First-principles data

formula & symmetry & theory & remark & result \\
\hline
In2Se3-oct/MoS₂ vdW heterojunction & - & HSE06 with r²SCAN's spin-orbit shift & - & computed band gap of the bottom layer 2.07 eV; computed band gap of the top layer 1.50 eV \\
hexagonal CdS(101̄0) covered by CoGa₃(001) & - & r²SCAN+rVV10 & this method failed a lab check: work of separation & work per unit area to separate the interface into two free surfaces 1.20 J/m^2 \\
MoTe₂/MoS₂ vdW heterojunction & - & r²SCAN+rVV10 with HSE06 band edges & this method failed a lab check: barrier for holes & Ev(bottom layer) - Ev(top layer) -1.09 eV \\
orthorhombic Sr₃PtSn₃ & Imm2 & r2SCAN & - & bulk modulus K 41 GPa \\
1L-ZrS₂/NiSi₂(111) & - & r²SCAN+rVV10 with HSE06 band edges & this method failed a lab check: a barrier's change between two contacts, against spectra & n-type barrier height 0.433 eV; p-type barrier height 1.55 eV \\
TlF(001) covered by WS₂(0001) & - & r²SCAN+rVV10 & - & work per unit area to separate the interface into two free surfaces 0.352 J/m^2; minimum interfacial distance 3.39 Å; potential step due to the interface dipole -0.0610 eV \\
InₓAl₁₋ₓAs (x = 0.6875)–InAs heterointerface (substrate: InP(001)) & - & HSE06 with spin–orbit coupling & - & Ec(second layer) - Ec(first layer) -0.439 eV; Ev(first layer) - Ev(second layer) -0.245 eV; computed band gap of the first layer 1.00 eV; computed band gap of the second layer 0.319 eV \\
P-6m2 MoP(10-10) on Pa-3 MgSe2(100) & - & r²SCAN+rVV10 & - & minimum interfacial distance 2.40 Å; potential step due to the interface dipole 0.792 eV \\
rhombohedral GeTe(112̄0) covered by cubic CdSe(110), lattice match 2 & - & r²SCAN+rVV10 & - & work per unit area to separate the interface into two free surfaces 0.351 J/m^2; minimum interfacial distance 2.57 Å; potential step due to the interface dipole 0.384 eV \\
CoAl(110) on top of baddeleyite-structured ZrO₂(001) & - & r²SCAN+rVV10 with HSE06 band edges & - & n-type barrier height 1.26 eV \\
SrAs(101̄0) covered by Mg(0001) & - & r²SCAN+rVV10 & - & minimum interfacial distance 2.72 Å; potential step due to the interface dipole 1.20 eV \\
(0001) trigonal BiGeTe₃ surface & P3̄1m & r²SCAN+rVV10 & - & ionization potential (IP) 5.25 eV \\
AlGaAs₂(112) [zincblende (110)] covered by trigonal Si₃N₄(101̄0), lattice match 3 & - & r²SCAN+rVV10 & - & work per unit area to separate the interface into two free surfaces 1.24 J/m^2; minimum interfacial distance 1.81 Å; potential step due to the interface dipole -0.739 eV \\
orthorhombic perovskite BaTiO₃(100) covered by Al(100) & - & r²SCAN+rVV10 with HSE06 band edges & this method failed a lab check: a barrier's change between two metals on one substrate & n-type barrier height 0.335 eV; p-type barrier height 3.18 eV \\
ZnₓCd₁₋ₓSe (x = 0.1875)–Zn₀.₃₇₅Cd₀.₂₅Mg₀.₃₇₅Se₀.₉₃₇₅Te₀.₀₆₂₅ heterointerface (substrate: InP(001)) & - & HSE06 with spin–orbit coupling & - & Ec(second layer) - Ec(first layer) 0.625 eV; Ev(first layer) - Ev(second layer) 0.149 eV; computed band gap of the first layer 1.46 eV; computed band gap of the second layer 2.23 eV \\
Aurivillius-phase calcium bismuth tantalate & Cmc2₁ & HSE06 & - & computed energy gap 4.28 eV \\
CuAlSe₂(101) covered by Zr(0001) & - & r²SCAN+rVV10 & this method failed a lab check: work of separation & work per unit area to separate the interface into two free surfaces 2.22 J/m^2 \\
Tm on a Cd₂SeTe(001) substrate & - & r²SCAN with HSE06 band edges & this method failed a lab check: a barrier's change between two contacts on one III–V crystal; this method failed a lab check: a barrier's change between two nitrides or other such compounds on Si or Ge; 4f levels left out & n-type barrier height -0.329 eV; p-type barrier height 1.43 eV \\
La3Ni6Zn5 & Immm & r2SCAN & - & ΔEf -0.34 eV/atom \\
hexagonal dinickel phosphide & - & r2SCAN & - & shear elastic modulus 42 GPa; E 119 GPa \\
MoSe₂(0001) covered by As(0001) & - & r²SCAN+rVV10 & this method failed a lab check: work of separation & work per unit area to separate the interface into two free surfaces 0.297 J/m^2 \\
P63mc AlN(11-20) on C2/c BiVO4(010) & - & r²SCAN+rVV10 with HSE06 band edges & - & Ev(film) - Ev(substrate) 0.218 eV; Ec(film) - Ec(substrate) 2.72 eV \\
Ag₂BaSnS₄(010) covered by Hf(101̄0) & - & r²SCAN+rVV10 with HSE06 band edges & this method failed a lab check: a barrier's change between two metals on one substrate & n-type barrier height 0.542 eV; p-type barrier height 0.778 eV \\
Rh(111) on LaGaO3(120) (orthorhombic perovskite structure) & - & r²SCAN+rVV10 with HSE06 band edges & - & n-type barrier height 2.77 eV \\